Calculations on the Zr3NbBi(100) surface [C2/m] (10.9 Å slab) with OFR2 (remark: doubtful: it includes the strain energy of another functional's geometry) yield a surface energy per unit area of 1.70 J m⁻².
With HISS+SOC, we obtain for a neutral vacancy on the selenium sublattice (site 1 of 2) in WMo3Se2Te6 [Cm] (supercell of 24 atoms) a calculated energy gap between occupied and unoccupied states of 0.107 eV.
With DFT (PBEsol), we obtain for a neutral vacancy on the palladium sublattice in Be12Pd [I4/mmm] (52-atom supercell, Be-rich conditions) an energy of formation of 3.00 eV.
Calculations on a film, in (100) orientation, of Sc2Ni2In (thickness ≈ 7 Å, indices referred to the ordered cell) with vdW-DF2 yield a WF of 3.09 eV.
Calculations on a neutral vacancy on the aluminum sublattice (site 2 of 2) in Sc4Al3N7 [C2/m] (supercell of 42 atoms) with DFT (PBEsol) (remark: doubtful) yield a net spin magnetic moment per cell of 0.191 Bohr magnetons and a maximum local spin moment of 0.040 Bohr magnetons.
Calculations on a neutral vacancy on the tin sublattice (next to 3 Se) in Sn3Ge5Se5Te3 [Pm] (32-atom simulation cell, with respect to the elemental phases) with HSE06 hybrid DFT (remark: doubtful: it includes the strain energy of another functional's geometry) yield an energy of formation of 2.15 eV.
With PET-MAD-S 1.6 (machine-learned potential), we obtain for the V3C(110) surface [Cmcm] (8.4 Å slab) a surface energy per unit area of 3.41 J m⁻².
Calculations on Hf4Se [I-42d] with MACE-MPA-0 (machine-learned potential) yield a B0 of 132 GPa.
With BEEF-vdW, we obtain for the KNa2VSe4(100) surface [I-42m] (7.5 Å slab) a calculated VBM–CBM gap of 1.20 eV.
Calculations on Ba6ZrO8 [Fm-3m] with GW (G₀W₀@HSE06) yield a calculated VBM–CBM gap of 4.35 eV.
With vdW-DF3-opt2, we obtain for the LaSc2Rh9(100) surface [C2/m] (8.4 Å slab) a WF of 4.66 eV.
Calculations on the Tl2ZrSe3(010) surface [P21/m] (6.0 Å slab) with DFT (PBEsol) yield an electron affinity χ of 4.18 eV.
With TPSSh, we obtain for a neutral mercury antisite on the cadmium site (site 7 of 7) in Cd7HgS8 [P3m1] (supercell of 48 atoms) a calculated largest spacing between adjacent energy levels near the Fermi level of 1.451 eV and a calculated energy gap between occupied and unoccupied states of 1.451 eV.
Calculations on Ge substituting for Sb in La3SbO3 [P-1] (1 in 4) with DFT (PBEsol) (remark: doubtful) yield a ΔE_sub of 1.28 eV.
With DFT-LDA, we obtain for the L21 MgNi2Sb(110) surface (8.6 Å slab) (remark: doubtful) an electronic density of states near the Fermi level (within about 0.2 eV) of 0.514 states/eV per atom.
Calculations on a neutral vacancy on the copper sublattice (site 1 of 2) in Pt3Cu4 [R3] (28-atom supercell, Pt-rich conditions) with r2SCAN meta-GGA yield an energy of formation of 1.14 eV.
Calculations on the RbCu2I3(001) surface [Pnma] (16.6 Å slab) with DFT (PBEsol) yield an IP of 5.14 eV.
With DFT-LDA, we obtain for a film, in (001) orientation, of MnAl2Ge (thickness: approx. 8 Å, indexing: ordered cell, substitution: Tl for outermost Al) a WF of 4.10 eV.
Calculations on the Co2NiCu2(110) surface [I4mm] (3.5 Å slab) with r2SCAN meta-GGA yield a magnetic moment per atom of 0.93 μB/atom.
With PBEsol+DMFT, we obtain for Na6CrFeSi2C2O14 [Pm] (remark: not the ground state) a calculated VBM–CBM gap of 2.00 eV.
Calculations on the (10-10) surface of UHg2 [P6/mmm] (4.4 Å film) with DFT (PBEsol) yield an average nearest-neighbor distance of 2.950 Å, a separation of the film's two opposite outermost atomic planes of 2.983 Å and a closest atom–atom distance of 2.950 Å.
With DSH, we obtain for thortveitite-type Sc2Ge2O7 [C2/m] a calculated largest spacing between adjacent energy levels near the Fermi level of 7.878 eV and a calculated energy gap between occupied and unoccupied states of 7.878 eV.
With r2SCAN meta-GGA, we obtain for a tin-for-platinum substitution in Pt3In7 [Im-3m] (1 out of 12) an electronic density of states near the Fermi level (within about 0.4 eV) of 0.236 states/eV per atom.
Calculations on the Ca3Mg2Al7(100) surface [C2/m] (9.2 Å slab) with r2SCAN meta-GGA yield a WF of 3.43 eV.